First-principles data

Compound, Space group, System, Theory, Remark, Substitution energy [eV]
orthorhombic MgSiN₂, "Pna2₁, #33", "Ca_Mg center, 1 out of 8", DFT-r2SCAN, doubtful: the cell isn't fully relaxed, 0.30